Task: estimate the DFT-r2SCAN result for monoclinic Zr₂Al₃Si₂ [C2/m].
Answer: stiffness coefficient c11 251 GPa, stiffness coefficient c12 76.4 GPa, stiffness coefficient c13 69.2 GPa, stiffness coefficient c22 217 GPa, stiffness coefficient c23 96.0 GPa and stiffness coefficient c33 194 GPa